First-principles data

Task: estimate the DFT (r2SCAN) result for the (001) surface plane of orthorhombic Ba2YCu4O8 [Cmmm, no. 65] (Cu4O6-terminated, with Ba2YO2 beneath).
Answer: work function 6.09 eV